Relaxed structures from a DFT study of the reaction TiCl4* → TiCl3* + Cl* on Al-terminated γ-TiAl(110) precovered with 8.8 H per nm²

They can include metastable forms and reference structures, such as a clean host or a free molecule. Learned potentials proposed many of the starting structures, and made any amorphous part.

A slab (Al48H12Ti36), relaxed in rev-vdW-DF2 with the first 48 atoms held:
96
Lattice="12.1905 0 0 -4.0635 11.2331 0 0 0 25" pbc="T T F"
Al 0 1.404 6
Al 4.064 1.404 6
Al 8.127 1.404 6
Al 0 4.212 6
Al 4.064 4.212 6
Al 8.127 4.212 6
Al 0 7.021 6
Al 4.064 7.021 6
Al 8.127 7.021 6
Al 0 9.829 6
Al 4.064 9.829 6
Al 8.127 9.829 6
Ti 2.032 0 7.404
Ti 6.095 0 7.404
Ti 10.159 0 7.404
Ti 2.032 2.808 7.404
Ti 6.095 2.808 7.404
Ti 10.159 2.808 7.404
Ti -2.032 5.617 7.404
Ti 2.032 5.617 7.404
Ti 6.095 5.617 7.404
Ti -2.032 8.425 7.404
Ti 2.032 8.425 7.404
Ti 6.095 8.425 7.404
Al 0 1.404 8.808
Al 4.064 1.404 8.808
Al 8.127 1.404 8.808
Al 0 4.212 8.808
Al 4.064 4.212 8.808
Al 8.127 4.212 8.808
Al 0 7.021 8.808
Al 4.064 7.021 8.808
Al 8.127 7.021 8.808
Al 0 9.829 8.808
Al 4.064 9.829 8.808
Al 8.127 9.829 8.808
Ti 2.032 0 10.212
Ti 6.095 0 10.212
Ti 10.159 0 10.212
Ti 2.032 2.808 10.212
Ti 6.095 2.808 10.212
Ti 10.159 2.808 10.212
Ti -2.032 5.617 10.212
Ti 2.032 5.617 10.212
Ti 6.095 5.617 10.212
Ti -2.032 8.425 10.212
Ti 2.032 8.425 10.212
Ti 6.095 8.425 10.212
Al -0.028 1.396 11.62
Al 4.082 1.402 11.624
Al 8.132 1.417 11.597
Al 0.006 4.2 11.612
Al 4.051 4.199 11.616
Al 8.131 4.233 11.612
Al 0.002 7.026 11.605
Al 4.058 7.011 11.605
Al 8.125 7.022 11.616
Al 0.011 9.84 11.611
Al 4.065 9.819 11.596
Al 8.111 9.832 11.613
Ti 2.017 2.759 13.047
Ti 2.025 5.616 13.048
Ti 2.058 8.431 13.048
Ti -2.027 11.226 13.047
Ti 6.214 0.024 13.069
Ti 10.068 0.004 13.088
Ti 6.168 2.81 13.071
Ti 10.101 2.808 13.075
Ti -1.972 5.627 13.057
Ti 6.065 5.613 13.058
Ti -1.998 8.443 13.056
Ti 6.098 8.417 13.059
Al -0.044 1.386 14.322
H 1.875 1.372 14.344
Al 4.068 1.389 14.304
H 5.821 4.208 14.344
Al 8.124 4.277 14.307
H -2.218 7.037 14.331
Al -0.021 7.044 14.336
H 1.843 7.029 14.319
Al 4.002 7.005 14.338
H 5.849 7.016 14.335
Al 8.095 7.016 14.319
H -2.256 9.833 14.337
H 1.912 9.841 14.327
Al 4.014 9.788 14.346
Al 8.07 9.839 14.322
Al -0.001 9.864 14.318
H 6.221 1.416 14.377
H 9.916 1.414 14.366
Al 0.083 4.187 14.351
Al 3.945 4.173 14.35
H 10.347 4.218 14.352
H 5.851 9.815 14.354
Al 8.095 1.441 14.751
H 8.116 1.411 16.356
